{"compound": "low quartz (SiO2)", "system": "Pt(i) defect, charge -1, spin 1/2, about C1 symmetry, nucleus: Pt with 1 Si at 2.20 Å and 2 O at 2.34 to 2.35 Å, part of the defect and with the most spin", "method": "PBEsol on HSE06 geometries", "remark": "transition-metal guests' couplings missed their lab check; this charge is never the stable one; much of the isotropic part may be the PAW potential's error; the orbital term is left out, and may be large", "isotropic ¹⁹⁵Pt hyperfine coupling constant A_iso [MHz]": 14611}
{"compound": "Si", "system": "C(i)-Pt(Si) complex, charge -1, spin 1/2, about Cs symmetry, nucleus: Pt with 5 Si at 2.35 to 2.51 Å, part of the defect, 3.47 Å from the atom with the most spin", "method": "r2SCAN on HSE06 geometries", "remark": "transition-metal guests' couplings missed their lab check; in a test radical the isotropic part was over 25% off the all-electron value", "isotropic ¹⁹⁵Pt hyperfine coupling constant A_iso [MHz]": -18.2, "anisotropic ¹⁹⁵Pt hyperfine coupling constant b (A∥ = a + 2b) [MHz]": 10.7}